YAlSe3 [R32], -1% biaxial strain in the (0001) plane / PBE0@PBE / theoretical VBM–CBM gap: 2.65 eV
monoclinic La$_2$O$_9$V$_2$ [C2/m, #12], at 7.5 gigapascals / GGA-PBEsol (remark: doubtful: the gap is so narrow that the bands may be crossed or inverted) / theoretical VBM–CBM gap: 0.02 eV